First-principles data

## VCl3 (vanadium chloride) [R-3], isolated sheet, 1 layer
PBE+D3(BJ) results
density of electronic states g(E) within roughly 0.2 eV on either side of the Fermi level: 0.981 states/eV per atom
spin polarization ratio near the Fermi energy: 100 %
largest on-site spin moment: 1.849 μ_B

## Ga5As4Sb [Cm], (010) surface, 6.1 Å film
PET-OMAD-S+D3(BJ) (machine-learned potential) results
surface formation energy: 0.89 J m⁻²